Calculated properties

| Crystal | Symmetry | Case | Method | Remark | Result |
|---|---|---|---|---|---|
| Si(100)-(2×1), with one NH2 and one H on each dimer, and every NH2 on the same side of the row | - | O atom (bonded to C and Al; accepting an H bond from N) of intact adsorbed AlMe2(OiPr), coverage 0.85 per nm² | r2SCAN+rVV10 | - | bond length O-C 1.42 Å; bond length O-Al 1.76 Å; hydrogen-bond length from H to its acceptor (accepted from N) 1.96 Å; height above the adsorbate-free surface's top heavy atom 1.2 Å |
| reaction Al(dmap)(CH3)* → Al(dmap)* + CH3* on Al/Cu-terminated η2-CuAl(001) (axes b < c < a) | - | dmap: 1-dimethylamino-2-propoxide | harmonic transition-state theory on RPBE//rev-vdW-DF2 | the barrier may be too low, as DFT didn't follow the whole path | log10 of the forward rate constant in s⁻¹ (200 °C) 4.6; log10 of the forward rate constant in s⁻¹ (300 °C) 6.0; log10 of the forward rate constant in s⁻¹ (400 °C) 7.0; log10 of the backward rate constant in s⁻¹ (300 °C, per site at unit coverages) 4.5 |
| amorphous InGaZnO4 of low density (4.75 g/cm³) | - | H atom (neighbours Zn at 1.68 Å (which has 3 O), In at 2.13 Å (5 O); nearest O at 2.69 and 3.08 Å) at an O vacancy holding one H (charge 0; as H on metal; the missing O was bonded to 2 In and 1 Zn; nearest metals In at 2.1 Å, Zn at 2.2 Å, In at 2.4 Å, Ga at 3.1 Å and Ga at 3.8 Å) | DFT (r2SCAN) | a learned potential made the glass; it may ionize in a larger cell; this form is never the stable one in HSE06 | net s spin on the atom (in its PAW sphere) 0.014 electrons |
| an N vacancy near the interface of Si3N4 on Si(111) | - | 1.2 Å into the amorphous Si3N4 from interface 1, at a site bonded to 3 Si | hybrid DFT (HSE06) | one site in one model; one charge is only metastable; the defect moves or rebonds away from this site; this method missed its lab check; includes rebonding | mass-weighted displacement ΔQ between the charge states (+1/0) 9.4 amu^½ Å |
| zincite (ZnO) | - | Na replacing Zn next to an O vacancy defect, charge 0, spin 1/2, about Cs symmetry, nucleus: Zn with 3 O at 1.93 Å, 3.36 Å from the atom with the most spin | DD-PBE0 on HSE06 geometries | this charge is never the stable one | quadrupole coupling eQVzz/h of ⁶⁷Zn 46.6 MHz; net spin on the atom (in its Voronoi cell) 0.158 electrons |
| wurtzite AlN | - | Ge replacing Al next to a N vacancy defect, N↑ − N↓ equivalent to 1 μB at q = -1 and 0 μB at q = -2, higher-lying local minimum at q = -2 | HISS | one charge is never the lowest (negative U); a lower electronic state was found; such values missed their lab check | emission width at 0 K (hole capture at charge -2) 0.49 eV |
| beta-Si3N4 | P63/m | B replacing Si next to C replacing Si, N↑ − N↓ equivalent to 2 μB at q = +1 and 1 μB at q = 0, higher-lying local minimum at q = 0 | HISS | - | mass-weighted displacement ΔQ between the charge states (+1/0) 1.45 amu^½ Å; largest displacement of an atom between the charge states (+1/0) 0.19 Å |
| Rh | Fm-3m | [211] tensile deformation with full transverse and shear relaxation | DFT (r2SCAN) | not checked against measurements; run without spin, though a magnetic state lies lower at the highest stress; in r2SCAN an instability sets in before the peak | engineering tensile strain at the peak stress 15 % |
| hydroxylated monoclinic HfO2(-111), with 2.3 terminal OH and 2.3 bridging OH per nm² | - | O atom (in C8H20N2OTa; bonded to H and Ta, and to Hf of the surface) of the adsorbed product of the step O-Ta(NtBu)(NEt2)2* + H2O → O-Ta(NtBu)(NEt2)(OH)* + HNEt2 (earlier: Ta(NtBu)(NEt2)3 binds at O-H and loses NEt2 as HNEt2), coverage 0.76 per nm² | r2SCAN ΔSCF on r2SCAN+rVV10 geometries | not checked against measurements; the product may have lower forms | core-level O 1s binding-energy shift (relative to O bonded to 2 H in gaseous H2O) -2.72 eV; initial-state part of the O 1s shift (relative to O bonded to 2 H in gaseous H2O) 0.64 eV; final-state (screening) part of the O 1s shift (relative to O bonded to 2 H in gaseous H2O) -3.36 eV |
| ordered Hf0.5Zr0.5O2 | Pc | La replacing Hf next to an O vacancy defect, polar orthorhombic phase, Hf and Zr in alternate (001) planes, charge -2, spin 1/2, on the O site with 2 Hf and 1 Zr at a mean 2.11 Å, about C1 symmetry, nucleus: Zr with 7 O at 2.04 to 2.33 Å, 6.19 Å from the atom with the most spin | PBEsol on HSE06 geometries | - | net spin on the atom (in its Voronoi cell) 0.080 electrons |
| gaseous LaCl3(PMe3) | - | name: trichloro(trimethylphosphine)lanthanum | G0W0@ωB97X-D3(BJ)//ωB97X-D3(BJ) | not checked against measurements | binding energy of occupied level 1 (counted from the highest, with levels of like energy grouped) 9.9 eV; binding energy of occupied level 2 (counted from the highest, with levels of like energy grouped) 10.8 eV; binding energy of occupied level 3 (counted from the highest, with levels of like energy grouped) 11.0 eV; binding energy of occupied level 4 (counted from the highest, with levels of like energy grouped) 11.5 eV; binding energy of occupied level 5 (counted from the highest, with levels of like energy grouped) 12.7 eV; binding energy of occupied level 6 (counted from the highest, with levels of like energy grouped) 14.4 eV |
| polar Pca2_1 Hf0.5Zr0.5O2(001) slab between the Ti faces of two TiN(111) electrodes shorted together | - | 8 cation planes thick, ordered alloy, rock-salt TiN strained to fit the film, abrupt single-domain model, polarization counted from cubic fluorite, with Sc in place of all the outermost cations and 1/2 O removed for each outermost cation at its top interface, at the bottom electrode | r2SCAN+rVV10 | this method missed its lab check; includes any change in the interface's bonding | effective screening length 0.049 Å |
| Co(0001) surface, no adsorbates or surface termination groups | - | reaction AlMe2(OiPr) → AlMe(OiPr)* + Me* (dissociative adsorption), 0.84 nm² surface cell | r2SCAN+rVV10 | - | zero-point correction to the adsorption energy before reaction -0.01 eV; zero-point correction to the reaction energy (from the separated reactants to the product) -0.03 eV |
| amorphous In-Ga-Zn-O (In:Ga:Zn = 5:1:3) | - | In atom (bonded to 6 O; 2.63 Å from the defect) at interstitial H (charge +1; as a hydroxyl; nearest metals In at 2.6 Å, In at 2.6 Å, In at 2.7 Å, In at 2.7 Å and In at 2.8 Å) | DFT (r2SCAN) | such values missed their lab check, which had only other elements; a learned potential made the glass | quadrupole coupling C_Q of ¹¹⁵In -178 MHz; field-gradient asymmetry η 0.75 |
| α-Al2O3 | R-3c | F replacing O next to Mg replacing Al, charge +1, spin 1/2, about C1 symmetry, nucleus: Al with 6 O at 1.82 to 2.08 Å, 2.08 Å from the atom with the most spin | r2SCAN on HSE06 geometries | HSE06, which gave the structure, may spread the hole too far | quadrupole coupling eQVzz/h of ²⁷Al 3.46 MHz; net spin on the atom (in its Voronoi cell) -0.004 electrons |
| a-InGaO (In:Ga = 1:5) | - | O atom (bonded to 3 Ga; 2.74 Å from the defect) at interstitial H (charge -1; as a hydroxyl; nearest metals Ga at 2.2 Å, In at 2.6 Å, Ga at 2.8 Å, Ga at 2.8 Å and Ga at 3.1 Å) | LAK on r2SCAN geometries | such values missed their lab check; a learned potential made the glass; metals trap two of the electrons, and in HSE06 such forms are almost never as stable as charge +1; includes a lasting rearrangement of the glass | quadrupole coupling C_Q of ¹⁷O 5.12 MHz |
| a-InGaO (In:Ga = 1:2) | - | O atom (bonded to 2 In and 2 Ga; 2.64 Å from the defect) at an O vacancy holding one H (charge +1; as H on metal; the missing O was bonded to 3 Ga; nearest metals Ga at 1.9 Å, Ga at 2.3 Å, Ga at 2.7 Å, Ga at 2.9 Å and Ga at 2.9 Å) | HSE06 on r2SCAN geometries | such values missed their lab check; a learned potential made the glass | quadrupole coupling C_Q of ¹⁷O -1.64 MHz |
| a bilayer of GaSe-type Ga2SeTe (Se-Ga-Ga-Te from the bottom) sliding from AbbA BccB to AbbA CaaC stacking | - | sites lettered from the bottom, anions in capitals | HSE06-D3(BJ) on r2SCAN+rVV10 geometries | not checked against measurements | change in the electrostatic potential step (vacuum above minus below) 41.9 mV; switchable 2D polarization (half the magnitude of the change in the vertical dipole per area) 0.185 pC/m |
| clean AlAs(110) surface | - | neutral Ge atom on Al's site, 1.36 nm² surface cell | HSE06-D3(BJ)//r2SCAN+rVV10 | r2SCAN+rVV10 missed its lab check; its electronic state is in doubt | segregation energy from the sixth atomic layer to the second atomic layer (negative if favourable) -0.36 eV; segregation energy from the sixth atomic layer to the third atomic layer (negative if favourable) -0.32 eV; segregation energy from the sixth atomic layer to the fourth atomic layer (negative if favourable) -0.21 eV |
| the aqueous cleavage of the Ga-O bond of Ga(OH)F(H2O)-OGa(OH)2(H2O) (a cluster model of Ga2O3) by H2O2 (keeping its O-O bond) | - | 3 further explicit waters, etchant at 1 mol/L, a path on which the metal first binds the new group | ωB97M-V/C-PCM//B3LYP-D4 | this method missed its lab check; includes the metal's uptake of water; the metal may hold too few waters; forms with a further bridge, which can be much lower, were left out | Gibbs energy of the reactant complex relative to the separated reactants (25 °C) -26.6 kJ/mol; Gibbs energy of the first transition state relative to the separated reactants (Ga-O forms, 25 °C) -5.2 kJ/mol; Gibbs energy of the first intermediate relative to the separated reactants (with the bond whole and a new group other than water on the metal, 25 °C) -19.7 kJ/mol; Gibbs energy of the second transition state relative to the separated reactants (2 H transfers, 25 °C) 12.6 kJ/mol; Gibbs energy of the second intermediate relative to the separated reactants (with the bond whole and a new group other than water on the metal, 25 °C) -31.8 kJ/mol; Gibbs energy of the third transition state relative to the separated reactants (Ga-O breaks and H transfer, 25 °C) 11.6 kJ/mol |
| MFM capacitor at V = 0 (film: Pca21 Hf0.5Zr0.5O2 (001), both electrodes: Mo (110)) | - | thickness 8 cation planes, ordered alloy, bcc Mo electrodes strained onto the film, abrupt single-domain, P with respect to cubic fluorite, top interface with its first electrode layer replaced by Nb, P directed toward the top | RPBE on r2SCAN+rVV10 geometries | the same calculation in HSE06 missed its lab check | electron barrier (interface that the polarization points away from) 1.39 eV; electron barrier (interface that the polarization points toward) 1.06 eV; hole barrier (interface that the polarization points away from) 2.77 eV; hole barrier (interface that the polarization points toward) 3.11 eV |
| Ge dangling bond (backed by two Ge and one Si) with added Cl near the interface of SiO2 on relaxed Si0.25Ge0.75(001) | - | at a depth of 0.5 Å in the Si0.25Ge0.75 from interface 2 | hybrid DFT (HSE06) | one site in one model; the site was built around H, so may be tight; a lower structure may be missing; not checked against measurements | passivation reaction energy (negative if exothermic) exchanging atoms with Cl2 molecules (Fermi level at mid-gap of Si0.25Ge0.75) -1.56 eV; passivation reaction energy (negative if exothermic) from HCl, releasing 1/2 H2 (Fermi level at mid-gap of Si0.25Ge0.75) -0.58 eV |
| 4H-SiC(000-1):H (1 H per top C) | - | etch step (*Si)3CH + CH3(g) → (*Si)3C• + CH4(g) (CH3• taking H), 0.98 nm² surface cell | transition-state theory on rev-vdW-DF2//r2SCAN+rVV10 | r2SCAN+rVV10 missed its lab check on barriers; on the hexagonally stacked one of this polytype's two terraces; semilocal DFT tends to lower or remove radicals' barriers | log10 of the rate of crossing the barrier in s⁻¹ (from the gas at 1 Torr, per free site, 25 °C) 3.6; log10 of the rate of crossing the barrier in s⁻¹ (from the gas at 1 Torr, per free site, 250 °C) 3.7; log10 of the rate of crossing the barrier in s⁻¹ (from the gas at 1 Torr, per free site, 600 °C) 4.0; log10 of the rate constant of crossing the barrier in s⁻¹ (from the adsorbed state, 25 °C) 9.1 |
| MoOCl3(ads) → MoOCl2(ads) + Cl(ads) on Mo(110) at a CH3 precoverage of 7.1 nm⁻² | - | surface cell area 1.12 nm² | optB88-vdW//rev-vdW-DF2 | the same calculation in rev-vdW-DF2 missed its lab check on clean surfaces' barriers; the barrier may be too high, as the path starts above the reactants' lowest state; the saddle has no imaginary mode on a rigid slab; the layer rearranges into a higher form than its reference, and a lower one may exist; an earlier saddle may be higher | energy of the transition state relative to the gas-phase reactant -1.57 eV; energy of the transition state less that on the clean surface, both relative to the gas 3.53 eV |
| reaction of Si(NH2)3(OCH3) with NH3 to form Si(NH2)4 and CH3OH in the gas phase | - | - | CCSD(T)//ωB97X-D3(BJ) | - | reaction enthalpy at 298 K 48.3 kJ/mol |
| O vacancy with added H near the amorphous HfO2/amorphous SiO2 interface | - | 2.0 Å deep in a-HfO2, measured from interface 1 | hybrid DFT (HSE06) | one site in one model; the defect moves or rebonds away from this site; a lower structure may be missing; not checked against measurements | passivation reaction energy (negative if exothermic) exchanging atoms with H2 molecules (Fermi level at mid-gap of amorphous HfO2) 0.06 eV |
| am-Ga2O3 | - | Ga atom (bonded to 5 O; 2.10 Å from the defect) at an O vacancy (charge +2; the missing O was bonded to 4 Ga; nearest metals Ga at 2.1 Å, Ga at 2.1 Å, Ga at 2.3 Å, Ga at 2.4 Å and Ga at 3.1 Å) | DFT (r2SCAN) | not checked against measurements; a learned potential made the glass; without the cell's charged background, about 0.2 eV higher per unit of positive charge; with the core hole its sign may differ | initial-state Ga 1s binding-energy shift (relative to its element's mean in the defect-free film) 0.71 eV; initial-state Ga 1s binding-energy shift (relative to the same atom without the defect) 0.29 eV |
| amorphous In-Ga-Zn-O (In:Ga:Zn = 3:2:1) | - | O atom (neighbours Ga at 1.90 Å (which has 5 O), In at 2.15 Å (6 O), Zn at 2.20 Å (5 O), In at 2.27 Å (5 O)), sample 3, generated by quenching, no defect introduced, smeared by 1 eV, energy axis anchored to the peak position measured for ZnO | LAK with a full core hole on r2SCAN geometries | not checked against measurements; a learned potential made the glass | peak cross-section of the O K-edge absorption (1st of 4 peaks) 1.23 Mb; peak cross-section of the O K-edge absorption (2nd of 4 peaks) 0.60 Mb; peak cross-section of the O K-edge absorption (3rd of 4 peaks) 0.57 Mb; peak cross-section of the O K-edge absorption (4th of 4 peaks) 0.41 Mb |
| MgSiO3 in non-crystalline form | - | one Ar atom, most stable site in a single supercell, center 2.69 Å from the nearest unperturbed host atom, shortest guest–host distance d(Ar–O) = 2.82 Å | r2SCAN+rVV10 | not checked against measurements; a learned potential made the glass | solution energy (from the free gas, negative if bound) -0.06 eV; zero-point correction to the solution energy 0.02 eV |
| elementary step TiF4(ads) + SiH3(ads) → TiF3(ads) + SiH3F(ads) on Si/Ti-terminated C54 TiSi2(131) (a < b < c axis setting) | - | - | rev-vdW-DF2 | - | Ti-F distance in the transition state (breaking bond) 3.41 Å; F-Si distance in the transition state (forming bond) 2.32 Å; magnitude of the transition state's imaginary frequency (rigid slab) 88 cm-1; net Bader charge on the adsorbate in the transition state -0.80 e; zero-point correction to the forward barrier 0.04 eV |
| Al3Ta | I4/mmm | D0₂₂-type, [110] shear on (001), only the resolved shear stress nonzero | DFT (r2SCAN) | past the first instability in r2SCAN | strain normal to the plane (at 21% shear strain) 3.9 %; strain normal to the plane (at 24.5% shear strain) 5.2 %; strain normal to the plane (at 28% shear strain) 6.4 %; strain normal to the plane (at 31.5% shear strain) 7.5 %; strain normal to the plane (at 35% shear strain) 8.6 % |
| α-cristobalite SiO2(101) with a single-silanol density of 4.9 nm⁻² | - | band of the Si-O stretch of O bonded to Hf and Si (mixed with the Hf-O stretch of O bonded to Hf and Si; motion of the slab's own bonds; one mode per cell) at the reacting site after the step O-HfCl3* + glycol → O-HfCl2(OCH2CH2OH)* + HCl (earlier: HfCl4 binds at O-H and loses Cl as HCl), cell area 1.6 nm² | rev-vdW-DF2 | the product may have lower forms | mean length of the stretching bonds 1.626 Å |